DFT results

SrCa4Ga2 (P2_1/m, #11) was studied in r²SCAN, where its ρλ along the worst axis equals 112 ×10⁻¹⁶ Ω m² and its spin polarization of the current equals 27 %.